{"formula": "Li8Ga", "sg": "I4/mmm, tetragonal", "xc": "r2SCAN", "remark": "without LO-TO splitting", "highest phonon wavenumber at q = 0 (without LO–TO splitting) [cm^-1]": 345}